Computed values

Formula  Space group  Case  Method  Remark  Result
chalcopyrite AlGaP2  -  -  r²SCAN  -  electronic dielectric permittivity εel (r2SCAN meta-GGA) 8.29
Br3InLa3  Pm-3m  -  r2SCAN+rVV10  -  net magnetization 0.0 μB per atom
CoSi2Sm(110)  Cmcm  -  RPBE  -  N adsorption energy (RPBE) -0.63 eV
RbYO2  R-3m  -  r2SCAN+rVV10  -  bulk modulus B 91 GPa
BaCa3O8Pb2  Pm  -  r²SCAN  -  computed E_gap 1.9 eV
Gd3LaMo6O24  P1  -  r²SCAN  the magnetic order is undecided  net magnetization 0.6 μB per atom
KNb12S16  P-3  ISPIN = 1  r²SCAN  -  crystallographic density Dx 5.02 g/cm3; atomization energy per atom 5.65 eV/atom; density of states at the Fermi level 0.27 per eV per atom
CaFeP(001)  P4/nmm  -  r²SCAN  -  N2 adsorption energy ΔE_ads in the molecular state from r2SCAN -0.28 eV
Bi3Pb5(111)  I4/mcm  -  r2SCAN+rVV10  -  work function Φ 4.0 eV
Pd2AgBi  Pmma  -  r2SCAN+rVV10  -  average formation energy E_f for a vacancy set 0.42 eV
CaZr2Ir2  I4/mmm  (100) surface, slab: large  RPBE  -  H adsorption energy (RPBE) -0.671 eV
Bi4SSe5  C2/m  -  r2SCAN+rVV10  -  E_form -0.4 eV/atom